orthorhombic ordered Ba0.5Sr0.5Zr0.5Ti0.5O3 (Pmmm) by r2SCAN0 (remark: doubtful: it includes the strain energy of another functional's geometry) → ΔH_mix relative to Ba2ZrTiO6 (P4/mmm) and Sr2ZrTiO6 (P4/mmm) 2.832 meV per atom